Simulation summary

Within HSE06-D3(BJ)//r2SCAN+rVV10, the reaction O-MoCl4* + Si2H6 → O-MoHCl3* + SiH2(SiH3)Cl (ligand swap with a co-reactant; following O-H* + MoCl5 → O-MoCl4* + HCl; the grafted Mo is bonded to one O of the surface) on α-cristobalite SiO2(101) with 4.9 single Si-OH groups per nm² (slab model with a 1.63 nm² lateral cell) (remark: not checked against measurements) is found to have a pre-reaction adsorption energy, negative when bound of -0.42 eV, an energy change on going from the separated reactants to the separated products of 0.01 eV, a reaction energy excluding product desorption (separated reactants to adsorbed products) of -0.69 eV and an energy cost of desorbing the gaseous product from the surface of 0.70 eV.
Within r2SCAN+rVV10, the reaction GeH4(g) → GeH3* + H* (dissociative adsorption; GeH3 goes to the Ga adatom and H to the N rest atom) at an adatom and the nearest rest atom (bare Ga and bare N) on clean GaN(000-1) with a 2×2 Ga-adatom reconstruction (slab model with a 1.05 nm² lateral cell) (remark: not checked against measurements) is found to have a pre-reaction adsorption energy, negative when bound of -0.53 eV and an energy of the product relative to the separated reactants of -3.23 eV.
The reaction Ge2H6(g) + Cl* → GeH3* + GeH3Cl(g) (exchange with a surface group; the two bonds swap partners) at a surface Si atom that is rebonded to a step on chlorine-covered silicon (001)-2×1 surface containing rebonded SB steps (slab model with a 4.73 nm² lateral cell) was studied in RPBE//r2SCAN+rVV10 (remark: not checked against measurements), where its pre-reaction adsorption energy, negative when bound equals 0.29 eV and its reaction energy at the most stable site found, from separated reactants to separated products equals 0.22 eV.
The reaction H2(g) + Cl* → H* + HCl(g) (exchange with a surface group; the two bonds swap partners) at a surface Ge atom next to Ge on chlorine-passivated silicon (001) surface with 2×1 periodicity (slab model with a 2.36 nm² lateral cell) was studied in rev-vdW-DF2//r2SCAN+rVV10 (remark: not checked against measurements), where its pre-reaction adsorption energy, negative when bound equals -0.04 eV, its energy change on going from the separated reactants to the separated products equals 0.55 eV, its reaction energy excluding product desorption (separated reactants to adsorbed products) equals 0.36 eV and its energy cost of desorbing the gaseous product from the surface equals 0.20 eV.
The etch step (*C)3CH + H2O(g) → (*C)3C(OH) + H2(g) (H2O replacing H) on diamond(111), with one H on each top C atom (periodic surface cell, 0.88 nm² in area) was studied in rev-vdW-DF2//r2SCAN+rVV10 (remark: not checked against measurements), where its binding energy of the reactant on the surface before reaction (negative if bound) equals -0.10 eV, its energy change of reaction, separated reactants to products after desorption equals 0.81 eV, its E(adsorbed products) − E(separated reactants) equals 0.75 eV and its desorption energy of the gaseous reaction product equals 0.06 eV.
The etch step CCl4(g) → CCl3 (on 2 Re) + Cl (on 3 Re), where the CCl3 is held only through its Cl, with no bond from its C to the surface (CCl4 breaking its C-Cl bond) on bare Re(0001) (1.05 nm² cell) was studied in r2SCAN+rVV10 (remark: not checked against measurements), where its binding energy of the reactant on the surface before reaction (negative if bound) equals -1.54 eV.
Within ωB97M-V//r2SCAN+rVV10, the ligand transfer F* + AlCl(CH3)2 → CH3* + AlFCl(CH3), which hands CH3 to a top Al atom (originally bonded to 3 O and 3 F) on fluorinated α-Al2O3(0001), with 15.3 F per nm² (1.37 nm² cell) (remark: not checked against measurements) is found to have a binding energy of the reactant on the surface before reaction (negative if bound) of -0.42 eV and an overall reaction energy for the lowest-energy surface structure found, separated reactants to separated products of 0.96 eV.
Within r2SCAN+rVV10, the reaction B2H6(g) → BH3* + BH3(g) (dissociative adsorption) at the two atoms of one dimer (bare Si and bare Si) on otherwise H-covered Si(001)-2×1, with one Sb atom just under the site (2.36 nm² cell) (remark: not checked against measurements) is found to have a pre-reaction adsorption energy, negative when bound of -0.21 eV and an energy change on going from the separated reactants to the separated products of 0.91 eV.
Within ωB97M-V//r2SCAN+rVV10, the ligand transfer F* + AlCl(CH3)2 → Cl* + AlF(CH3)2, which hands Cl to a top Al atom (originally bonded to 4 F and 2 O) on amorphous form of AlOF (periodic surface cell, 1.39 nm² in area) (remark: not checked against measurements; one site of one small amorphous model; the starting site has a lower form) is found to have a binding energy of the reactant on the surface before reaction (negative if bound) of -1.68 eV, an energy change of reaction, separated reactants to products after desorption of 0.21 eV, an E(adsorbed products) − E(separated reactants) of -1.96 eV, a desorption energy of the gaseous reaction product of 2.17 eV and an overall reaction energy for the lowest-energy surface structure found, separated reactants to separated products of 0.07 eV.
Within HSE06-D3(BJ)//r2SCAN+rVV10, the reaction NH3(g) + H* → NH2* + H2(g) (exchange with a surface group; the molecule's H atom bonds to the surface group's H atom, and the rest of the molecule stays on the surface) at a surface Al atom on AlN (11-20) surface, otherwise clean (slab model with a 1.07 nm² lateral cell) (remark: not checked against measurements) is found to have a pre-reaction adsorption energy, negative when bound of -2.19 eV, an energy change on going from the separated reactants to the separated products of -0.70 eV, a reaction energy excluding product desorption (separated reactants to adsorbed products) of -0.99 eV and an energy cost of desorbing the gaseous product from the surface of 0.29 eV.
The reaction O-H* + Ti(OiPr)4 → O-Ti(OiPr)3* + iPrOH (first ligand exchange) on hydroxylated (001) surface of anatase TiO2, bearing 4.7 terminal OH groups per square nanometre (slab model with a 1.28 nm² lateral cell) was studied in RPBE//r2SCAN+rVV10 (remark: not checked against measurements), where its pre-reaction adsorption energy, negative when bound equals 0.20 eV, its energy change on going from the separated reactants to the separated products equals 0.31 eV, its reaction energy at the most stable site found, from separated reactants to separated products equals 0.15 eV, its reaction energy excluding product desorption (separated reactants to adsorbed products) equals 0.53 eV and its energy cost of desorbing the gaseous product from the surface equals -0.22 eV.
The etch step (*N)3SiF + HF(g) → (*N)2SiF2 + *NH (HF breaking the Si-N back bond) on amorphous Si3N4 surface bearing 4.3 fluorine atoms and 4.3 NH groups per square nanometer (site: Si, initial bonds: F 1.58 Å, N 1.73 Å, N 1.77 Å, N 1.80 Å, bond broken: 1.80 Å, cell area: 1.16 nm²) was studied in HSE06-D3(BJ)//r2SCAN+rVV10 (remark: not checked against measurements; one patch of a glass that a learned potential made; one site of one small amorphous model; the surface is metastable, as it has a lower form), where its initial-state adsorption energy Ead (negative for binding) equals -0.47 eV.
Within HSE06-D3(BJ)//r2SCAN+rVV10, the reaction SiH2Cl2(g) → SiH2Cl* + Cl* (dissociative adsorption; the two halves go to facing atoms of two dimer rows) at whichever two nearby dimer atoms give the lowest path (bare Ge and bare Ge) on clean Ge(001)-(2×1) under −1.5% biaxial strain (slab model with a 2.48 nm² lateral cell) (remark: not checked against measurements) is found to have a pre-reaction adsorption energy, negative when bound of -0.59 eV, an energy of the product relative to the separated reactants of -1.30 eV and an energy change from the separated reactants to the product, at the best site located of -1.35 eV.
Within rev-vdW-DF2//r2SCAN+rVV10, the reaction Ga(CH3)3(g) → Ga(CH3)2* + CH3* (dissociative adsorption; Ga(CH3)2 goes to the N atom and CH3 to the Ga atom) at two bonded surface atoms (bare Ga and bare N) on GaN (10-10) (clean, 1 In in nearest like top-layer site not bonded to reaction site) (slab model with a 1.32 nm² lateral cell) (remark: not checked against measurements) is found to have a pre-reaction adsorption energy, negative when bound of -1.37 eV and an energy of the product relative to the separated reactants of -2.23 eV.
The reaction InCH3(g) + H* → InH(CH3)* (insertion in a surface bond) at a surface P atom on H-capped In0.5Ga0.5P(001)-2×2 (a single H on every dimer, surface cell of 1.28 nm²) was studied in rev-vdW-DF2//r2SCAN+rVV10 (remark: not checked against measurements; one random arrangement of the alloy), where its pre-reaction adsorption energy, negative when bound equals -0.74 eV and its energy of the product relative to the separated reactants equals -0.97 eV.
The ligand transfer F* + SiHCl(CH3)2 → Cl* + SiHF(CH3)2, which hands Cl to a top Al atom (originally bonded to 5 F) on (01-12) surface of α-AlF3 at its pentacoordinate site (periodic surface cell, 1.92 nm² in area) was studied in RPBE//r2SCAN+rVV10 (remark: not checked against measurements), where its binding energy of the reactant on the surface before reaction (negative if bound) equals -0.05 eV and its E(adsorbed products) − E(separated reactants) equals 0.30 eV.
The ligand transfer O* + COF2 → O-COF* + F*, which hands F to a top Mo atom (originally bonded to 6 O) on bare (010) face of alpha-phase MoO3 (periodic surface cell, 1.29 nm² in area) was studied in HSE06-D3(BJ)//r2SCAN+rVV10 (remark: not checked against measurements; the slab may be too thin), where its binding energy of the reactant on the surface before reaction (negative if bound) equals -0.20 eV, its E(product) − E(separated reactants) equals 0.44 eV and its product energy relative to the isolated reactants, at the most favourable site found equals 0.37 eV.
The etch step *GaCl2 + *O + HCl(g) → *GaCl2-Cl + *O-H (HCl splitting its H-Cl bond; once the site has reacted with 2 HCl) on bare amorphous InGaZnO4 (1.16 nm² cell) was studied in r2SCAN+rVV10 (remark: not checked against measurements; one patch of a glass that a learned potential made), where its binding energy of the reactant on the surface before reaction (negative if bound) equals -0.86 eV.
Within ωB97M-V//r2SCAN+rVV10, the reaction SiH3CH3(g) → SiH2CH3* + H* (dissociative adsorption) at two neighbouring atoms of a step's edge (bare Si and bare Si) on H-precovered 4H-SiC(000-1) surface with bilayer steps, bare only where the reaction needs open sites (slab model with a 2.62 nm² lateral cell) (remark: not checked against measurements; a structure isn't fully relaxed; its electronic state is in doubt) is found to have a pre-reaction adsorption energy, negative when bound of -0.32 eV and an energy of the product relative to the separated reactants of -3.39 eV.